First-principles data

Formula & Space group & Case & Theory & Remark & Result \\
\hline
gaseous CrO2(OiPr)2 & - & name: diisopropoxodioxochromium & ωB97M-V//ωB97X-D3(BJ) & - & change in the anion's energy on relaxing from the neutral's geometry -0.74 eV \\
sapphire (alumina) & - & C-for-O substitution, M_tot = 2 μ_B at q = 0, M_tot = 1 μ_B at q = -1 & r²SCAN & this method missed its lab check & transition level above valence band (0/-1) 3.01 eV; transition level below conduction band (0/-1) 4.14 eV \\
interstitial H in amorphous In-Ga-Mg-O with an In:Ga:Mg atomic ratio of 1:1:1 & - & structure 4, 154 atoms per cell & DD-PBE0 + transition-state theory with r2SCAN prefactors & a learned potential made the glass; the activation energy is too high, to judge by measurements on In-Ga-Zn oxides & log10 of the defect's diffusivity in cm²/s (charge +1, at 100 °C) -20.1; log10 of the defect's diffusivity in cm²/s (charge +1, at 200 °C) -15.9; log10 of the defect's diffusivity in cm²/s (charge +1, at 300 °C) -13.2; log10 of the defect's diffusivity in cm²/s (charge +1, at 400 °C) -11.3 \\
adsorbed C₂H₅ on Rh(111) with preadsorbed I at 5.0 atoms/nm² & - & supercell area of 1.01 nm² & rev-vdW-DF2 & - & shortest bond from adsorbate C to surface Rh 2.12 Å; longest C-H bond length within the adsorbate 1.11 Å; C-C bond length within the adsorbate 1.51 Å \\
ScF₃(100) surface at its five-coordinated site & - & reaction Sc(C2H5)2* + F* + C2H6(g) → Sc(C2H5)3* + HF(g) at a top Sc atom (originally bonded to 5 F), 1.62 nm² supercell & HSE06-D3(BJ)//r2SCAN+rVV10 & not checked against measurements; includes a rearrangement of the surface & reaction energy of the ligand's uptake 3.18 eV \\
carbon & No. 227 & substitutional S adjacent to an interstitial H atom, charge +1, C3v symmetry, local vibrational mode: the 2nd highest of 2, a bend or wag of H across its bond to S, 2-fold degenerate & r²SCAN & - & harmonic wavenumber 1965 cm-1; harmonic wavenumber (from the fewer displacements used to compare functionals) 1976 cm-1; harmonic wavenumber (D in place of the defect's H) 1446 cm-1 \\
reaction Ru(hfac)2(CO)2* → Ru(hfac)2(CO)* + CO* on Ru(0001) precovered with 12.6 Si per nm² & - & 1.59 nm² cell, hfac: hexafluoroacetylacetonate & harmonic transition-state theory on r2SCAN+rVV10//rev-vdW-DF2 & the same calculation in rev-vdW-DF2 missed its lab check on clean surfaces' barriers; the layer has a lower arrangement that the search missed; the surface itself rearranges; the search may have missed a lower arrangement of the layer; may be too fast, as any rise to the separated fragments isn't counted & log10 of the reaction probability per collision from the gas (300 °C) -3.4 \\
bare Pt(111) & - & surface Pt atom (bonded to 9 Pt, and to C and Ni of the adsorbate; 0.1 Å above the adsorbate-free surface's top heavy atom) beside the adsorbed product of the step Ni(CO)4 → Ni(CO)3* + CO*, coverage 0.94 per nm² & r2SCAN ΔSCF on r2SCAN+rVV10 geometries & its lab check passed, but had no case like this; the program warned about the relaxation's electronic state; the product may have lower forms & core-level Pt 4f7/2 binding energy (from the Fermi level, calibrated to one measured line) 71.23 eV; core-level Pt 4f7/2 binding-energy shift (relative to the substrate's own line) 0.17 eV; initial-state part of the Pt 4f7/2 shift (relative to the substrate's own line) -0.20 eV; final-state (screening) part of the Pt 4f7/2 shift (relative to the substrate's own line) 0.37 eV \\
Si₂H₆ adsorbed at the bare (0001) face of β-Si₃N₄ & - & molecularly adsorbed at 0.67 per nm² & r2SCAN+rVV10 & the surface is metastable, as it has a lower form; at best metastable, as a reacted form is lower in r2SCAN+rVV10 & deformation energy of the surface 0.17 eV; deformation energy of the adsorbate 0.22 eV; interaction energy of the deformed adsorbate and surface -1.55 eV; nonlocal dispersion term of the adsorption energy -0.30 eV \\
bare monoclinic HfO2(001) & - & Si atom (bonded to 4 Cl, and to 2 O of the surface) of intact adsorbed SiCl4, coverage 0.95 per nm² & HSE06 ΔSCF on r2SCAN+rVV10 geometries & its lab check passed, but had no case like this; the surface is metastable, as it has a lower form; at best metastable, as a reacted form is lower & core-level Si 2p3/2 binding energy (from the vacuum level of the adsorbate-free surface, calibrated to one measured line) 108.12 eV \\
cluster of 5 Sb atoms on the bare TiC(100) surface & - & before reaction with the surface & r2SCAN+rVV10 & this method missed its lab check & energy of the heaped or upright form less the flat-lying form 1.21 eV \\
amorphous Al₂O₃ film on a β-Ga₂O₃(-201) substrate & - & Al atom (bonded to 4 O at 1.75 to 1.83 Å; 2.4 Å from the defect's centre; 2.3 Å into the amorphous Al2O3 from the interface) at an O vacancy with added 2 H (charge +2; 0.6 Å into the amorphous Al2O3 from the interface) in a stack & r2SCAN ΔSCF on HSE06 geometries & atoms' shifts narrowly missed their lab check; one small model of the interface; the glass has partly ordered; atoms move off their sites; the frozen core made Al's shifts 12% off in test molecules & core-level Al 2p binding-energy shift (relative to the mean line inside the amorphous Al2O3 without the defect) 1.33 eV \\
beta-gallium oxide & No. 12 & Al-for-Ga substitution adjacent to a Be-for-Ga substitution, charge 0, at a 6-fold site of Ga and a 4-fold site of Ga, C1 symmetry, atom: the defect's Be, with 4 O as neighbours & r²SCAN & - & on-site force constant (stiffest axis, with all other atoms held) 15.9 eV/Å²; on-site force constant (middle axis, with all other atoms held) 13.2 eV/Å²; on-site force constant (softest axis, with all other atoms held) 4.28 eV/Å² \\
amorphous indium gallium zinc oxide with an atomic ratio of In:Ga:Zn = 1:2:1 & - & Ga atom (bonded to 4 O at 1.80 to 1.89 Å) (the higher in coupling of 2 such), no defects, quench #5 & LAK on r2SCAN geometries & such values missed their lab check; a learned potential made the glass & quadrupole coupling C_Q of ⁷¹Ga 17.8 MHz \\
α-cristobalite SiO₂(101) with 4.9 NH₂ per nm² & - & etch step (*O)3SiF + HCl(g) → (*O)2SiClF + *OH (HCl breaking the Si-O back bond), cell area 1.63 nm² & HSE06-D3(BJ)//r2SCAN+rVV10 & r2SCAN+rVV10 missed its lab check on barriers; the surface is metastable, as it has a lower form & transition-state energy (relative to the separated reactants) 1.10 eV; reverse barrier 0.41 eV \\
near-interface V_In in a pseudomorphic In₀.₅Ga₀.₅As/InP(001) heterostructure & - & 3.7 Å deep in InP, measured from interface 1, 4-fold coordinated by P & r²SCAN & one site in one model; a metastable level in HSE06; the defect moves or rebonds away from this site; not converged with the cell's size; the same calculation in HSE06 missed its lab check & transition level above valence band of In0.5Ga0.5As (-1/-2) 0.16 eV \\
the aqueous equilibrium [Mn(C6H4O2)(H2O)4] + C6H4O2²⁻ ⇌ [Mn(C6H4O2)2(H2O)]²⁻ + 3 H2O & - & ligand, in any protonation state: catecholate & ωB97M-V/SMD//B3LYP-D4 with no outer waters & this method missed its lab check; the method's mean absolute error on like measurements is 9.3 log units & log10 of the binding constant at 25 °C 16.0; standard Gibbs energy of reaction at 25 °C -91.1 kJ/mol \\
pristine copper (111) substrate & - & intact adsorbed Al2Cl6, coverage 1.14 × 10¹⁴ cm⁻² & r2SCAN on r2SCAN+rVV10 geometries & partly dissociated, with a bond stretched by over 18%; at best metastable, as a reacted form is lower & work function with the adsorbate 5.47 eV \\
heavily As-doped In₂O₃ (Ia-3) with 3.12% substitution on the In sublattice (9.5×10²⁰ cm⁻³) & - & ordered array of neutral impurities, 6 nearest-neighbor O, pure host's r2SCAN lattice, local symmetry 1, spin-orbit coupling neglected & TASK on r2SCAN geometries & not checked against measurements; another form is close in energy, and other methods may prefer it & band velocity relative to the undoped band's (corrected for the array's band folding, conduction band, at the level that one electron per dopant would reach) 0.95; spectral weight kept by the unfolded band (conduction band, at the level that one electron per dopant would reach) 89 %; share of the band on As (conduction band, at the level that one electron per dopant would reach) 1.4 %; share of the band on the replaced atom before doping (conduction band, at the level that one electron per dopant would reach) 1.7 % \\
InGaZnO₄ (amorphous, quench rate = 270 K/ps) & - & In atom (bonded to 6 O; 3.33 Å from the defect) at an O vacancy with one H 4.6 Å away (charge +1; as H on metal; the missing O was bonded to 1 In and 3 Zn; the metals nearest to the vacant site are Zn at 1.9 Å, Zn at 2.3 Å, In at 2.6 Å, Zn at 2.9 Å and Ga at 3.2 Å) & HSE06 on r2SCAN geometries & such values missed their lab check, which had only other elements; a learned potential made the glass; includes a lasting rearrangement of the glass & quadrupole coupling C_Q of ¹¹⁵In 290 MHz \\
amorphous In-Ga oxide (In:Ga = 1:5) & - & O atom (bonded to 3 Ga; 2.88 Å from the defect) (the lower in shift of 2 such) at an O vacancy holding two H (charge 0; as two H on metals; the missing O was bonded to 3 Ga; nearest metals Ga at 1.9 Å, Ga at 1.9 Å, Ga at 2.1 Å, Ga at 3.1 Å and Ga at 3.6 Å) & r²SCAN & not checked against measurements; a learned potential made the glass; with the core hole its sign may differ & initial-state O 1s binding-energy shift (relative to its element's mean in the defect-free film) -0.05 eV; initial-state O 1s binding-energy shift (relative to the same atom without the defect) -0.12 eV \\
the aqueous cleavage of the Si-N bond of SiF3-NHCH3 (a cluster model of SiCN) by F⁻ & - & 3 further explicit waters, etchant at 1 mol/L, associative path & ωB97M-V/SMD//B3LYP-D4 & this method missed its lab check & electronic energy of the fourth transition state relative to the separated reactants (Si-N breaks) -113.4 kJ/mol; electronic energy of the product complex relative to the separated reactants -159.9 kJ/mol \\
gas-phase dissociative ionization e⁻ + Cu(acac)(thf) → Cu(acac)⁺ + THF + 2 e⁻ & - & acac: acetylacetonato, thf: tetrahydrofuran & PBE0-D3(BJ)//ωB97X-D3(BJ) & not checked against measurements; the double hybrid and the other functionals disagree & thermochemical threshold energy at 0 K 8.34 eV \\
cubic zinc telluride & - & Al-for-Zn substitution adjacent to a P-for-Te substitution, lowest-energy configuration for each charge state & r²SCAN & not checked against measurements & lowest principal value of the elastic dipole (positive if it expands the crystal) (charge 0) -6.0 eV; middle principal value of the elastic dipole (positive if it expands the crystal) (charge 0) -5.4 eV; highest principal value of the elastic dipole (positive if it expands the crystal) (charge 0) -5.4 eV \\
Mg-Si co-doped h-BN-like Al₀.₆₇Sc₀.₃₃N (2.08% Mg, 2.08% Si of cation sites), constrained to be planar & - & zero external stress, random alloy modelled by one Al₃₀Sc₁₆SiMgN₄₈ SQS & PBEsol & not checked against measurements & energy relative to the wurtzite phase 40.5 meV per formula unit \\
amorphous indium gallium zinc oxide with an atomic ratio of In:Ga:Zn = 4:1:1 & - & O atom (bonded to 1 In, 1 Ga and 1 Zn; 3.55 Å from the defect) at interstitial H (charge -1; as a hydroxyl; nearest metals In at 2.6 Å, In at 2.7 Å, In at 2.7 Å, In at 2.7 Å and In at 2.7 Å) & LAK on r2SCAN geometries & such values missed their lab check; a learned potential made the glass; the structure isn't a minimum in HSE06; it may ionize in a larger cell; metals trap two of the electrons, and in HSE06 such forms are almost never as stable as charge +1 & quadrupole coupling C_Q of ¹⁷O 3.90 MHz \\
rhombohedral lanthanum aluminate & No. 167 & Ni-for-Al substitution, lowest-energy configuration for each charge state & r²SCAN & rough, as the host's stress is far from linear; not checked against measurements & relaxation volume (charge 0) 2.4 Å³ \\
antipolar orthorhombic (Pbca) HfO2 with Y on 6.25% of the cation sites and Mo on 3.12% of the cation sites & - & stress-free, one quasi-random Hf29Y2MoO64 cell & r2SCAN+rVV10 & not checked against measurements & shortest edge of the pseudocubic cell 5.006 Å; middle edge of the pseudocubic cell 5.062 Å; longest edge of the pseudocubic cell 5.229 Å \\
(11-20) surface of α-AlF₃ & - & reaction Al* + 3 F* + C2H6(g) → Al vacancy + AlF2(C2H5)(g) + HF(g) at a top Al atom (originally bonded to 5 F), 1.39 nm² supercell & rev-vdW-DF2//r2SCAN+rVV10 & r2SCAN+rVV10 missed its lab check on which materials etch & overall reaction energy per atom removed 5.28 eV \\
N2H4 adsorbed on fluorinated bixbyite Y2O3(111), with 3.1 bridging F per nm² & - & coverage 0.52 per nm², intact & r2SCAN+rVV10 & not checked against measurements & adsorption energy (negative if bound) -1.42 eV \\
ordered Ga₀.₇₅Al₀.₂₅P & No. 215 & Ta-for-Ga substitution, alloy with an ordered atomic arrangement & HSE06 & a charge may not be stable & lowest stable charge -1 e \\
rutile SnO2 & P42/mnm & Nb on Sn's site next to a vacancy of Sn, charge -2, spin 1/2, about C1 symmetry, nucleus: Sn with 6 O at 2.06 to 2.07 Å, 3.56 Å from the atom with the most spin & r2SCAN on HSE06 geometries & the isotropic part lacks core polarization & isotropic ¹¹⁹Sn hyperfine coupling a 33.3 MHz; axial ¹¹⁹Sn hyperfine coupling b (A∥ = a + 2b) -1.03 MHz \\